Calculated properties

monoclinic BeGaHfN<sub>3</sub> in Cc by r2SCAN meta-GGA → static permittivity 13